Simulation summary

crystal; space group; theory; remark; volume [Å³/atom]
B₅N₂P₂Sb; R3m, #160; SevenNet-0 (machine-learned potential); doubtful: it relaxed to a cell whose proportions differ from the given one's by over 8%; 10.3